crystal  symmetry  theory  nearest-neighbour bond length d(C–H) [Å]  nearest-neighbour bond length d(C–F) [Å]  smallest carbon–carbon separation d_min [Å]  nearest-neighbour bond length d(O–S) [Å]  nearest-neighbour bond length d(C–N) [Å]
C8H5F6NO4S2  Fdd2, no. 43  r2SCAN+rVV10  1.08  1.32  1.39  1.42  1.46